First-principles data

When a (010) film of Cu2SiS3 (about 11 Å thick (on the ordered crystal's own axes), with O for the outermost S) is calculated with r²SCAN, the calculated smallest direct gap is 0.680 eV.